Calculated properties

Crystal; Space group; System; Functional; Remark; Result; lab value
emplectite (CuBiS2); -; P = 1.5 GPa; HISS; -; calculated electronic band gap 1.57 eV; CuBiS2 (Pnma) at ambient pressure: band gap 1.65 eV
Sr3CaAg8; Cm; -; SevenNet-l3i5 (machine-learned potential); -; formation energy per atom -0.30 eV atom⁻¹; -
orthorhombic Mo5Al; Cmmm; -; r²SCAN+SOC; -; cell volume per atom 15.4 Å³/atom; -
hexagonal NaCuS; P63/mmc; -; DFT-r2SCAN; -; cell volume per atom 17.7 Å³/atom; -
rhombohedral InNiF6; R-3; +3% [0001] uniaxial strain; DFT-PBEsol; doubtful; cell volume per atom 12.5 Å³/atom; -
SrPbF6; R-3; -; TPSS; -; formation energy per atom -2.67 eV atom⁻¹; -
Sr3SSe2; P-3m1; -; PET-OMAD-S (machine-learned potential); -; "Voigt–Reuss–Hill shear modulus 28.99 GPa; Hill-averaged Young's modulus 72.36 GPa; C11 84.48 GPa; C12 26.17 GPa; C13 33.51 GPa; C33 75.61 GPa"; -
rhombohedral CdZn4S5; R3m; -; DFT-r2SCAN; -; mh* (harmonic average over directions) 0.560 m_0; -
monoclinic Ti2TaMo3; P2/m; -; SevenNet-0 (machine-learned potential); -; bulk modulus B0 190 GPa; -
tetragonal RbLiWO4; I-4; -3.6% [001] uniaxial strain; DFT-r2SCAN; -; cell volume per atom 18.2 Å³/atom; -
4H-ZnS; -; P = 2.5 GPa; DFT-PBEsol; -; "lowest ω_opt(Γ) (< 0 if imaginary) 51.45 cm-1; average κL at 300 K 35.06 W/(m K); basal-plane (⊥ c) lattice thermal conductivity at T = 300 K 35.81 W/(m K); lattice thermal conductivity parallel to c (300 K) 33.56 W/(m K); isotropic average of the lattice thermal conductivity tensor at 300 K in the absence of isotopic disorder 40.25 W/(m K)"; "ZnS (F-43m) at ambient pressure: thermal conductivity 27 W/(m K) (m-ZnS grade); ZnS (cubic, F-43m) at ambient pressure: thermal conductivity 0.27 W/(cm K) (300 K); ZnS (wurtzite, P63mc) at ambient pressure: thermal conductivity 27 W/(m K) (in the basal plane)"
orthorhombic Rb2MgO2; Ibam; -; DFT-r2SCAN; -; formation energy per atom -1.83 eV atom⁻¹; -